First-principles data

Crystal, Case, Theory, Remark, Electron affinity χ [eV]
GeSSe, "neutral S_Se in a sheet, 36 atoms per supercell", LDA, doubtful, 5.98